In2Ga3AsBi4 (Imm2) by PET-OMat-S (machine-learned potential) (remark: metallic, and in good metals electrons carry most of the heat; the lattice part leaves out scattering by electrons, so may be too high) -> lowest zone-center optical phonon frequency (negative if imaginary) 22.38 cm^-1, Tr(κL)/3 at 300 K 2.949 W m⁻¹ K⁻¹, isotopically pure lattice thermal conductivity κ_pure at 300 K, averaged over x, y and z 2.953 W m⁻¹ K⁻¹